[GGA-PBEsol] LaCuO (P4/nmm), with the lattice vectors of LaAuO: density of states within about 0.2 eV of the Fermi level = 0.231 states/eV per atom